First-principles data

[VOF₂(OH)(H₂O)₂](aq) ⇌ [VO₂F₂]⁻(aq) + 2 H₂O + H⁺(aq) / r2SCAN-D4/SMD//B3LYP-D4 with 12 explicit outer waters (remark: the same calculation in ωB97M-V/SMD missed its lab check; the method's mean absolute error on like measurements is 2.6 log units; a species may have a lower form) / negative base-10 logarithm of the acid dissociation constant at 25 °C: 0.1
aqueous-phase deprotonation [Au(NH₃)(H₂O)₃]³⁺ → [Au(NH₃)(OH)(H₂O)₂]²⁺ + H⁺ / ωB97M-V/SMD//B3LYP-D4 with 12 explicit outer waters (remark: this method missed its lab check; the method's mean absolute error on like measurements is 1.6 log units) / negative base-10 logarithm of the acid dissociation constant at 25 °C: -2.4 / ΔrG° at 25 °C: -13.5 kJ/mol
the aqueous equilibrium [Pb(H2PO4)(H2O)4]⁺ ⇌ [Pb(HPO4)(H2O)3] + H2O + H⁺, ligand, in any protonation state: phosphate / ωB97M-V/C-PCM//B3LYP-D4 with no outer waters and a literature proton hydration energy (remark: the same calculation in ωB97M-V/SMD missed its lab check) / negative base-10 logarithm of the acid dissociation constant at 25 °C: 3.0
dissociation of [Ni(C₂H₄NO₂)(H₂O)₄]⁺ into [Ni(C₂H₄NO₂)(OH)(H₂O)₃] and H⁺ in aqueous solution, ligand, in any protonation state: glycinate / r2SCAN-D4/SMD//B3LYP-D4 with 12 explicit outer waters (remark: the same calculation in ωB97M-V/SMD missed its lab check; the method's mean absolute error on like measurements is 2.6 log units) / negative base-10 logarithm of the acid dissociation constant at 25 °C: 7.6
formation of neutral [VOCl(OH)(H₂O)₂] plus H₂O and H⁺ from the [VOCl(H₂O)₄]⁺ cation in water / LC-ωPBE-D3(BJ)/SMD//B3LYP-D4 with no outer waters and a literature proton hydration energy (remark: the same calculation in ωB97M-V/SMD missed its lab check; the method's mean absolute error on like measurements is 4.1 log units) / negative base-10 logarithm of the acid dissociation constant at 25 °C: 2.2
ionization equilibrium C₈H₆O₄ ⇌ H⁺ + C₈H₅O₄⁻ (aqueous), ligand, in any protonation state: phthalate / r2SCAN-D4/SMD//B3LYP-D4 with 12 explicit outer waters (remark: the method's mean absolute error on like measurements is 2.0 log units) / negative base-10 logarithm of the acid dissociation constant at 25 °C: 1.0
aqueous equilibrium [Ce(H2O)9]⁴⁺ ⇌ [Ce(OH)(H2O)7]³⁺ + H2O + H⁺ / ωB97M-V/SMD//B3LYP-D4 with 12 explicit outer waters (remark: this method missed its lab check; the method's mean absolute error on like measurements is 1.6 log units) / negative base-10 logarithm of the acid dissociation constant at 25 °C: 0.6 / ΔrG° at 25 °C: 3.4 kJ/mol
acid dissociation [Pd(NH₃)(H₂O)₃]²⁺ ⇌ [Pd(NH₃)(OH)(H₂O)₂]⁺ + H⁺ in water / ωB97M-V/SMD//B3LYP-D4 with 12 explicit outer waters (remark: this method missed its lab check; the method's mean absolute error on like measurements is 1.6 log units) / negative base-10 logarithm of the acid dissociation constant at 25 °C: 1.6 / ΔrG° at 25 °C: 9.2 kJ/mol